crystal; space group; theory; calculated band gap [eV]
Ti2O3F2; Immm; PBE0; 4.66